Simulation summary

## C4H12N2O10Se2V2 (P21/c, No. 14)
r2SCAN+rVV10 shifted to the HSE06 gap results
lowest photon energy with direct absorption coefficient α_dir ≥ 1 μm⁻¹: 4.30 eV
computed excess of the optical onset over the energy gap: 0.06 eV
lowest photon energy with direct absorption coefficient α_dir ≥ 10 μm⁻¹: 4.36 eV
589 nm absorption coefficient due to k-conserving transitions: 0.00 per μm
η_max of an ideal 0.5 μm thick solar cell (direct transitions only): 0.0 %

## C8H6N2O3 (P21/c, No. 14)
r2SCAN+rVV10 shifted to the HSE06 gap results
lowest photon energy with direct absorption coefficient α_dir ≥ 1 μm⁻¹: 2.85 eV
computed excess of the optical onset over the energy gap: 0.03 eV
lowest photon energy with direct absorption coefficient α_dir ≥ 10 μm⁻¹: 3.13 eV
589 nm absorption coefficient due to k-conserving transitions: 0.00 per μm
η_max of an ideal 0.5 μm thick solar cell (direct transitions only): 5.8 %

## C3H5NO2SZn (P212121)
r2SCAN+rVV10 shifted to the HSE06 gap results
lowest photon energy with direct absorption coefficient α_dir ≥ 1 μm⁻¹: 5.69 eV
computed excess of the optical onset over the energy gap: 0.06 eV
lowest photon energy with direct absorption coefficient α_dir ≥ 10 μm⁻¹: 5.91 eV
589 nm absorption coefficient due to k-conserving transitions: 0.00 per μm
η_max of an ideal 0.5 μm thick solar cell (direct transitions only): 0.0 %

## KCaAlF6 (potassium calcium aluminum fluoride) (Imma, No. 74)
r2SCAN shifted to the HSE06 gap results
lowest photon energy with direct absorption coefficient α_dir ≥ 1 μm⁻¹: 9.53 eV
computed excess of the optical onset over the energy gap: 0.36 eV
lowest photon energy with direct absorption coefficient α_dir ≥ 10 μm⁻¹: 10.25 eV
589 nm absorption coefficient due to k-conserving transitions: 0.00 per μm
η_max of an ideal 0.5 μm thick solar cell (direct transitions only): 0.0 %

## Ba3Al2S6 (C2/c)
r2SCAN+rVV10 shifted to the HSE06 gap results
lowest photon energy with direct absorption coefficient α_dir ≥ 1 μm⁻¹: 4.28 eV
computed excess of the optical onset over the energy gap: 0.26 eV
lowest photon energy with direct absorption coefficient α_dir ≥ 10 μm⁻¹: 4.69 eV
589 nm absorption coefficient due to k-conserving transitions: 0.00 per μm
η_max of an ideal 0.5 μm thick solar cell (direct transitions only): 0.0 %

## ZnSnWO6 (P-31c)
r2SCAN shifted to the HSE06 gap results
lowest photon energy with direct absorption coefficient α_dir ≥ 1 μm⁻¹: 4.12 eV
computed excess of the optical onset over the energy gap: 0.24 eV
lowest photon energy with direct absorption coefficient α_dir ≥ 10 μm⁻¹: 4.40 eV
589 nm absorption coefficient due to k-conserving transitions: 0.00 per μm
η_max of an ideal 0.5 μm thick solar cell (direct transitions only): 0.0 %

## C7H5CdN3S2 (P21/c, No. 14)
r2SCAN+rVV10 shifted to the HSE06 gap results
lowest photon energy with direct absorption coefficient α_dir ≥ 1 μm⁻¹: 4.50 eV
computed excess of the optical onset over the energy gap: 0.18 eV
lowest photon energy with direct absorption coefficient α_dir ≥ 10 μm⁻¹: 5.07 eV
589 nm absorption coefficient due to k-conserving transitions: 0.00 per μm
η_max of an ideal 0.5 μm thick solar cell (direct transitions only): 0.0 %

## MnAl2I2Cl6 (C2/m, No. 12)
r2SCAN+U+rVV10 shifted to the HSE06 gap results
lowest photon energy with direct absorption coefficient α_dir ≥ 1 μm⁻¹: 5.16 eV
computed excess of the optical onset over the energy gap: 0.42 eV
lowest photon energy with direct absorption coefficient α_dir ≥ 10 μm⁻¹: 5.68 eV
589 nm absorption coefficient due to k-conserving transitions: 0.00 per μm
η_max of an ideal 0.5 μm thick solar cell (direct transitions only): 0.0 %

## V2P2O7 (C2/m, No. 12)
r2SCAN+U shifted to the HSE06 gap results
lowest photon energy with direct absorption coefficient α_dir ≥ 1 μm⁻¹: 4.60 eV
computed excess of the optical onset over the energy gap: 0.32 eV
lowest photon energy with direct absorption coefficient α_dir ≥ 10 μm⁻¹: 5.79 eV
589 nm absorption coefficient due to k-conserving transitions: 0.00 per μm
η_max of an ideal 0.5 μm thick solar cell (direct transitions only): 0.0 %

## GdGaGe2O7 (P21/c)
r2SCAN shifted to the HSE06 gap results
lowest photon energy with direct absorption coefficient α_dir ≥ 1 μm⁻¹: 5.27 eV
computed excess of the optical onset over the energy gap: 0.30 eV
lowest photon energy with direct absorption coefficient α_dir ≥ 10 μm⁻¹: 6.11 eV
589 nm absorption coefficient due to k-conserving transitions: 0.00 per μm
η_max of an ideal 0.5 μm thick solar cell (direct transitions only): 0.0 %

## RbKSnS3 (rubidium potassium tin sulfide) (P-1, No. 2)
r2SCAN+rVV10 shifted to the HSE06 gap results
lowest photon energy with direct absorption coefficient α_dir ≥ 1 μm⁻¹: 3.46 eV
computed excess of the optical onset over the energy gap: 0.06 eV
lowest photon energy with direct absorption coefficient α_dir ≥ 10 μm⁻¹: 3.92 eV
589 nm absorption coefficient due to k-conserving transitions: 0.00 per μm
η_max of an ideal 0.5 μm thick solar cell (direct transitions only): 1.4 %

## CsHgScBr6 (cesium mercury scandium bromide) (P312, No. 149)
r2SCAN+rVV10 shifted to the HSE06 gap results
lowest photon energy with direct absorption coefficient α_dir ≥ 1 μm⁻¹: 3.34 eV
computed excess of the optical onset over the energy gap: 0.07 eV
lowest photon energy with direct absorption coefficient α_dir ≥ 10 μm⁻¹: 3.93 eV
589 nm absorption coefficient due to k-conserving transitions: 0.00 per μm
η_max of an ideal 0.5 μm thick solar cell (direct transitions only): 2.0 %

## CsMnPO3F3 (P21, No. 4)
r2SCAN+U shifted to the HSE06 gap results
lowest photon energy with direct absorption coefficient α_dir ≥ 1 μm⁻¹: 3.89 eV
computed excess of the optical onset over the energy gap: 0.02 eV
lowest photon energy with direct absorption coefficient α_dir ≥ 10 μm⁻¹: 4.01 eV
589 nm absorption coefficient due to k-conserving transitions: 0.00 per μm
η_max of an ideal 0.5 μm thick solar cell (direct transitions only): 0.1 %

## KTi(CO3)(PO4) (P21, No. 4)
r2SCAN shifted to the HSE06 gap results
lowest photon energy with direct absorption coefficient α_dir ≥ 1 μm⁻¹: 4.70 eV
computed excess of the optical onset over the energy gap: 0.04 eV
lowest photon energy with direct absorption coefficient α_dir ≥ 10 μm⁻¹: 4.91 eV
589 nm absorption coefficient due to k-conserving transitions: 0.00 per μm
η_max of an ideal 0.5 μm thick solar cell (direct transitions only): 0.0 %

## IO3 (P-1, No. 2)
r2SCAN+rVV10 shifted to the HSE06 gap results
lowest photon energy with direct absorption coefficient α_dir ≥ 1 μm⁻¹: 3.53 eV
computed excess of the optical onset over the energy gap: 0.06 eV
lowest photon energy with direct absorption coefficient α_dir ≥ 10 μm⁻¹: 3.75 eV
589 nm absorption coefficient due to k-conserving transitions: 0.00 per μm
η_max of an ideal 0.5 μm thick solar cell (direct transitions only): 1.1 %

## P2TeO7 (P-1, No. 2)
r2SCAN shifted to the HSE06 gap results
lowest photon energy with direct absorption coefficient α_dir ≥ 1 μm⁻¹: 5.63 eV
computed excess of the optical onset over the energy gap: 0.12 eV
lowest photon energy with direct absorption coefficient α_dir ≥ 10 μm⁻¹: 5.97 eV
589 nm absorption coefficient due to k-conserving transitions: 0.00 per μm
η_max of an ideal 0.5 μm thick solar cell (direct transitions only): 0.0 %

## Zn2Mn3O8 (zinc manganese oxide) (Pmn21, No. 31)
r2SCAN+U shifted to the HSE06 gap results
lowest photon energy with direct absorption coefficient α_dir ≥ 1 μm⁻¹: 3.40 eV
computed excess of the optical onset over the energy gap: 0.23 eV
lowest photon energy with direct absorption coefficient α_dir ≥ 10 μm⁻¹: 3.58 eV
589 nm absorption coefficient due to k-conserving transitions: 0.00 per μm
η_max of an ideal 0.5 μm thick solar cell (direct transitions only): 1.7 %

## Rb2Np3HfO12 (rubidium neptunium hafnium oxide) (R-3m, No. 166)
r2SCAN shifted to the HSE06 gap results
lowest photon energy with direct absorption coefficient α_dir ≥ 1 μm⁻¹: 4.19 eV
computed excess of the optical onset over the energy gap: 0.72 eV
lowest photon energy with direct absorption coefficient α_dir ≥ 10 μm⁻¹: 4.47 eV
589 nm absorption coefficient due to k-conserving transitions: 0.00 per μm
η_max of an ideal 0.5 μm thick solar cell (direct transitions only): 0.1 %

## RbGdHgS3 (rubidium gadolinium mercury sulfide) (Cmcm, No. 63)
r2SCAN+rVV10 shifted to the HSE06 gap results
lowest photon energy with direct absorption coefficient α_dir ≥ 1 μm⁻¹: 2.97 eV
computed excess of the optical onset over the energy gap: 0.04 eV
lowest photon energy with direct absorption coefficient α_dir ≥ 10 μm⁻¹: 3.72 eV
589 nm absorption coefficient due to k-conserving transitions: 0.00 per μm
η_max of an ideal 0.5 μm thick solar cell (direct transitions only): 4.8 %

## KLi2ScCl6 (potassium lithium scandium chloride) (R3, No. 146)
r2SCAN shifted to the HSE06 gap results
lowest photon energy with direct absorption coefficient α_dir ≥ 1 μm⁻¹: 5.67 eV
computed excess of the optical onset over the energy gap: 0.01 eV
lowest photon energy with direct absorption coefficient α_dir ≥ 10 μm⁻¹: 5.69 eV
589 nm absorption coefficient due to k-conserving transitions: 0.00 per μm
η_max of an ideal 0.5 μm thick solar cell (direct transitions only): 0.0 %

## GaTiTaO6 (gallium titanium tantalum oxide) (P42nm, No. 102)
r2SCAN shifted to the HSE06 gap results
lowest photon energy with direct absorption coefficient α_dir ≥ 1 μm⁻¹: 4.35 eV
computed excess of the optical onset over the energy gap: 0.84 eV
lowest photon energy with direct absorption coefficient α_dir ≥ 10 μm⁻¹: 4.66 eV
589 nm absorption coefficient due to k-conserving transitions: 0.00 per μm
η_max of an ideal 0.5 μm thick solar cell (direct transitions only): 0.0 %

## Sr4Al6MoO16 (strontium aluminum molybdenum oxide) (I-4m2, No. 119)
r2SCAN shifted to the HSE06 gap results
lowest photon energy with direct absorption coefficient α_dir ≥ 1 μm⁻¹: 5.64 eV
computed excess of the optical onset over the energy gap: 0.55 eV
lowest photon energy with direct absorption coefficient α_dir ≥ 10 μm⁻¹: 6.31 eV
589 nm absorption coefficient due to k-conserving transitions: 0.00 per μm
η_max of an ideal 0.5 μm thick solar cell (direct transitions only): 0.0 %

## CsBaNbS4 (P21/m)
r2SCAN+rVV10 shifted to the HSE06 gap results
lowest photon energy with direct absorption coefficient α_dir ≥ 1 μm⁻¹: 3.46 eV
computed excess of the optical onset over the energy gap: 0.23 eV
lowest photon energy with direct absorption coefficient α_dir ≥ 10 μm⁻¹: 3.60 eV
589 nm absorption coefficient due to k-conserving transitions: 0.00 per μm
η_max of an ideal 0.5 μm thick solar cell (direct transitions only): 1.5 %

## ordered Mg0.5Zn0.5S (I-42d, No. 122)
r2SCAN shifted to the HSE06 gap results
lowest photon energy with direct absorption coefficient α_dir ≥ 1 μm⁻¹: 3.96 eV
computed excess of the optical onset over the energy gap: 0.02 eV
lowest photon energy with direct absorption coefficient α_dir ≥ 10 μm⁻¹: 4.95 eV
589 nm absorption coefficient due to k-conserving transitions: 0.00 per μm
η_max of an ideal 0.5 μm thick solar cell (direct transitions only): 0.0 %